{"formula": "non-crystalline Ga-Zn-O (cation ratio Ga:Zn = 65:35)", "xc": "r2SCAN+rVV10", "remark": "a learned potential made the glass", "electronic dielectric constant": 3.70, "static dielectric constant": 12.2}
{"formula": "non-crystalline (Al₀.₉₅La₀.₀₅)₂O₃", "xc": "r2SCAN+rVV10", "remark": "a learned potential made the glass", "electronic dielectric constant": 2.90, "static dielectric constant": 9.41}
{"formula": "non-crystalline Al-Si-La-O (cation ratio Al:Si:La = 37:34:29)", "xc": "r2SCAN+rVV10", "remark": "a learned potential made the glass", "electronic dielectric constant": 3.07, "static dielectric constant": 11.5}
{"formula": "amorphous As44Se56", "xc": "r2SCAN+rVV10", "remark": "a learned potential made the glass", "electronic dielectric constant": 8.46, "static dielectric constant": 12.1}
{"formula": "non-crystalline Nb-Ta-Ti-O (cation ratio Nb:Ta:Ti = 69:18:13)", "xc": "r2SCAN+rVV10", "remark": "a learned potential made the glass; the cells have voids", "electronic dielectric constant": 4.54, "static dielectric constant": 24.8}
{"formula": "amorphous Sn51Zn29Zr11In9 oxide", "xc": "r2SCAN+rVV10", "remark": "a learned potential made the glass", "electronic dielectric constant": 4.31, "static dielectric constant": 17.2}
{"formula": "amorphous Al47Si35Ba18 oxide", "xc": "r2SCAN+rVV10", "remark": "a learned potential made the glass", "electronic dielectric constant": 2.53, "static dielectric constant": 7.82}
{"formula": "non-crystalline Ti-La-O (cation ratio Ti:La = 59:41)", "xc": "r2SCAN+rVV10", "remark": "a learned potential made the glass", "electronic dielectric constant": 4.62, "static dielectric constant": 24.8}
{"formula": "non-crystalline arsenic-selenium (43 at.% As and 57 at.% Se)", "xc": "r2SCAN+rVV10", "remark": "a learned potential made the glass", "electronic dielectric constant": 8.55, "static dielectric constant": 12.6}
{"formula": "non-crystalline Hf-La-Al-Ba-O (cation ratio Hf:La:Al:Ba = 37:31:25:7)", "xc": "r2SCAN+rVV10", "remark": "a learned potential made the glass", "electronic dielectric constant": 3.86, "static dielectric constant": 19.5}
{"formula": "non-crystalline Zn-Al-In-O (cation ratio Zn:Al:In = 53:24:23)", "xc": "r2SCAN+rVV10", "remark": "a learned potential made the glass", "electronic dielectric constant": 3.84, "static dielectric constant": 13.2}
{"formula": "non-crystalline Si₃₈.₈Mg₂.₅O₁₅.₈N₄₂.₉", "xc": "r2SCAN+rVV10", "remark": "a learned potential made the glass", "electronic dielectric constant": 3.56, "static dielectric constant": 7.69}